1. hexagonal Ti4GeC2P [No. 187], neutral V_Ti (site 1 of 2), 32-atom simulation cell, with respect to the elemental phases: PBEsol energy of formation 5.86 eV